Calculated properties

[r²SCAN] near-interface V_Ga at the Al2O3/In0.5Ga0.5As(001) interface, As-terminated, 8.4 Å into In0.5Ga0.5As from interface 2, lower As-terminated (001) In0.5Ga0.5As against Al2O3, site bonded to 4 As (remark: one site in one model; the defect moves or rebonds away from this site; the same calculation in HSE06 missed its lab check): effective correlation energy U (charge -1) = -0.19 eV
[r²SCAN] N_O point defect close to the interface of amorphous SiO2 on amorphous InGaZnO4, distance to interface 1 = 6.5 Å, in a-InGaZnO4, nearest neighbors 1 × Ga, 1 × In, 1 × Zn (remark: one site in one model; includes a wider rearrangement of the stack; not converged with the cell's size; an unsure charge correction; the same calculation in HSE06 missed its lab check): effective correlation energy U (charge +3) = -0.61 eV
[HISS] O_i point defect near the interface of a-HfO2 on a-SiO2, 1.0 Å into amorphous HfO2 from interface 2, bonded to 2 Hf + 1 O at charge +2 and to 2 Hf + 1 Si at charge -2 (remark: one site in one model; the defect moves or rebonds away from this site; not converged with the cell's size; the same calculation in HSE06 missed its lab check): effective correlation energy U (charge -1) = -0.81 eV
[HSE] C_i near the nitrided SiO2/4H-SiC(11-20) interface, distance 0.9 Å into a-SiO2 from interface 2, bonding: 1 N (q = +2), 1 H + 1 O + 2 Si (q = -2) (remark: one site in one model; this method missed its lab check): effective correlation energy U (charge +1) = 0.18 eV
[HISS] O_i point defect near the interface of a-Al2O3 on a-InGaZnO4, 0.5 Å past interface 2 into the amorphous InGaZnO4, for q = +2 bound to 1 O + 1 Zn, for q = -2 bound to 1 Al + 2 In + 1 Zn (remark: one site in one model; includes a wider rearrangement of the stack; not converged with the cell's size; its depth differs with its charge; the same calculation in HSE06 missed its lab check): effective correlation energy U (charge -1) = -1.11 eV
[r²SCAN] N vacancy near the interface of SiO2 on Si3N4 (model 2), interface 2, depth 0.4 Å into a-SiO2, 3 silicon neighbors (remark: one site in one model; includes a wider rearrangement of the stack; the defect moves or rebonds away from this site; the same calculation in HSE06 missed its lab check): effective correlation energy U (charge 0) = -0.87 eV
[HSE] interstitial B near the interface of HfO2/SiO2 on Si(001) (model 2), 0.0 Å into the amorphous SiO2 from interface 3, the second interface of SiO2 with HfO2, bonded to 2 O at charge +3, bonded to 2 Hf + 1 O at charge -1 (remark: one site in one model; a lower electronic state wasn't relaxed; includes a wider rearrangement of the stack; the defect moves or rebonds away from this site; a little of the charge lies in the stack's own bands; not converged with the cell's size; has a partly filled orbital; its depth differs with its charge; this method missed its lab check): effective correlation energy U (charge 0) = -1.85 eV